formula & space group & theory & remark & result \\
\hline
PdCa4O6 & R-3c & DFT-r2SCAN & without LO-TO splitting & highest zone-center phonon 600 cm⁻¹ \\
Bi2Ca3Te6 & R-3m & r2SCAN+rVV10 & - & energy above hull 15 meV/atom; cohesive energy 3.59 eV/atom; density 5.88 g/cm³; formation energy with spin-orbit coupling -1.114 eV/atom \\